MnCu2Ga(110) surface (Fm-3m, no. 225), 4.1 Å film | PBEsol+SOC | magnetic moment per atom 1.0 Bohr magnetons per atom
ZrRuAl(10-10) surface (P-62m, no. 189), 8.4 Å film | r2SCAN+SOC (remark: doubtful: it includes the strain energy of another functional's geometry) | surface formation energy 1.8 J/m²
RuZnCd5 (Immm, no. 71) | r2SCAN+SOC | density of states within about 0.4 eV of the Fermi energy 0.398 states/eV per atom
CsLiTeCl6 (P312, no. 149), neutral Cs self-interstitial, 27-atom cell | LAK | net spin magnetic moment per cell 1 μB | largest local magnetic moment (spin contribution) 0.148 μB